DFT results

Task: estimate the harmonic transition-state theory on rev-vdW-DF2 result for the reaction cyclo[C(CHCH2)CHCHCHCH]* → cyclo[C(CHCH)CHCHCHCH]* + H* on Ru(0001) (remark: this method missed its lab check on barriers).
Answer: 200 °C forward rate constant, log10(k/s⁻¹) 9.7, 300 °C forward rate constant, log10(k/s⁻¹) 10.3, 400 °C forward rate constant, log10(k/s⁻¹) 10.7 and log10 of the reverse rate constant in s⁻¹ at 300 °C, per site at unit coverages 7.7